Calculated properties

The (001) surface of Si3C [Cmcm] (8.3 Å film) was studied in PBEsol, where its γ$_{surf}$ equals 1.6 J m-2.
Within r2SCAN, a Mo$_{6}$WTa$_{5}$(001) slab [Immm] (slab thickness = 13.5 Å) is found to have an average nearest-neighbour interatomic distance of 2.730 Å, a height difference between the highest and lowest nuclei in the film of 11.23 Å and a shortest interatomic distance of 2.698 Å.